compound	case	theory	remark	Bader charge of the attacked B [e]	Bader charge of the leaving O [e]	Bader charge of the molecule's F [e]	Bader charge of the transferred H [e]
borosilicate glass with an atomic ratio B:Si = 4:15 (modeled as Si30B8O72)	reaction B-O + HF → B-F + H-O of one molecule with one B-O bond, at one 1.37 Å bond picked for a low transition state, with the attacked B bonded to 3 O, and the leaving O to 1 B and 1 Si at an angle of 124° to the bond, at the transition state	r²SCAN+rVV10	the glass is a bond-switching model	2.45	-1.55	-0.77	0.69